Calculated properties

Formula, Space group, Case, Functional, Remark, Result
MgCd4S2Se3, R3m, -1.5% uniaxial strain along [0001], r2SCAN meta-GGA, -, static relative permittivity 8.9
cubic intermetallic HfCuSn, "F4̄3m, cubic", -, DFT (PBEsol), -, B0 122 GPa
CaAlF6, Fm-3m, +1.5% uniaxial strain along [111], PET-MAD-S 1.6 (machine-learned potential), without LO-TO splitting, ω_max(Γ) 602 1/cm
rhombohedral yttrium tin nitride YSnN₂, "R3̄m, rhombohedral", -, r2SCAN+D3(BJ)-ATM, -, V/N 14.5 Å³/atom